Rh₅Cu intermetallic [C2/m, No. 12], (110) face, 13.6 Å film | PET-OMAD-S (machine-learned potential) | E_surf 2.6 J/m²
AgInBi intermetallic [Immm, No. 71], (100) face, 8.3 Å film | r²SCAN+D4 | E_surf 0.7 J/m²
BaIr intermetallic [R-3m, No. 166], (11-20) face, 6.5 Å film | hybrid DFT (HSE06) (remark: doubtful: it includes the strain energy of another functional's geometry) | E_surf 0.7 J/m²
potassium scandium sulfide KScS₂ [R-3m, No. 166], (11-20) face, 9.5 Å film | DFT-LDA (remark: doubtful: it includes the strain energy of another functional's geometry) | E_surf 0.8 J/m²
potassium thallium chloride K₂TlCl₃ [Immm, No. 71], (001) face, 20.0 Å film | DFT (PBEsol) | E_surf 0.3 J/m²
Sr₂SbBr [I4₁/amd, No. 141], (110) face, 9.2 Å film | DFT (r2SCAN) | E_surf 0.6 J/m²
Y₂Rh₂Au intermetallic [P4/mbm, No. 127], (100) face, 3.6 Å film | PET-OMat-S (machine-learned potential) | E_surf 1.2 J/m²
NiAuSn₄ intermetallic [P2₁/c, No. 14], (001) face, 13.2 Å film | DFT (r2SCAN) | E_surf 0.4 J/m²
cesium magnesium iodide Cs₂MgI₄ [I4/mmm, No. 139], (100) face, 11.6 Å film | DFT (r2SCAN) | E_surf 0.1 J/m²
rubidium lithium chromium bromide Rb₂LiCrBr₆ [P-3m1, No. 164], (10-10) face, 6.3 Å film | MS1 (remark: doubtful: it includes the strain energy of another functional's geometry) | E_surf 0.1 J/m²
Ag3Sn [Imm2], (100) surface, 7.8 Å film | DFT-LDA (remark: doubtful: it includes the strain energy of another functional's geometry) | E_surf 1.0 J/m²
HfSn2GeO8 [Cmmm], (010) surface, 10.0 Å film | hybrid DFT (HSE06) | E_surf 1.2 J/m²